DFT results

Compound	Symmetry	Method	Volume [Å³ per atom]
AgSn$_3$Se$_4$ (silver tin selenide)	Cmmm, #65	r²SCAN+rVV10	24.7
K$_2$GdCl$_5$ (potassium gadolinium chloride)	Pnma, #62	r²SCAN+rVV10	26.2
MgNi$_2$O$_6$Te	P2$_1$/c, #14	r²SCAN+U	10.4
Zn2Pt2O7	Fd-3m	r²SCAN	10.8
Na2CaMnF6	R3	r²SCAN+U	13.8
Cs2LiSbCl6	Fm-3m	r²SCAN+rVV10	28.2
C$_{11}$H$_{10}$N$_2$O$_4$	P-1, #2	r²SCAN+rVV10	9.6
KNa$_2$HgF$_8$ (potassium sodium mercury fluoride)	P2/m, #10	r²SCAN	15.6
LaPt$_4$Au intermetallic	F-43m, #216	r²SCAN	18.5
EuHf(SO4)3	R3c	r²SCAN	16.4
Zr6BBi2	P-62m	r²SCAN	21.4
Y$_2$MgCo$_2$ intermetallic	Cmmm, #65	r²SCAN	21.7